Simulation summary

* Cd5STe4 (space group R3m): Stillinger-Weber (force field) volume 32.0 Å³/atom
* Bi1 O6 Pb2 Y1 (space group No. 12): SevenNet-0 (machine-learned potential) volume 15.8 Å³/atom
* Lu3 Mg1 O1 (space group No. 221), biaxially strained by +3% in the (111) plane: HSE06 volume 22.0 Å³/atom
* Hf4 N1 (space group No. 221), -0.75% [001] uniaxial strain: PET-OMat-S (machine-learned potential) volume 18.2 Å³/atom
* Li2PbCl4 (space group C2/m): r2SCAN volume 26.0 Å³/atom
* As1 O2 Y2 (space group No. 139): PBEsol volume 17.7 Å³/atom
* Ir3Si2 (space group C2/m): vdW-DF3-opt2 volume 14.3 Å³/atom
* Ir3 Ru1 Sr8 (space group No. 221), +2% [111] uniaxial strain: TM volume 31.3 Å³/atom
* Na4BaSb2 (space group R-3m): r2SCAN volume 31.6 Å³/atom
* S5 Se3 Sn3 Ta1 (space group No. 6): optB88-vdW volume 24.9 Å³/atom
* Al2 Ga1 P3 (space group No. 36): PET-MAD-S 1.6 (machine-learned potential) volume 20.5 Å³/atom
* CsCl-type PdIn: mBEEF volume 17.2 Å³/atom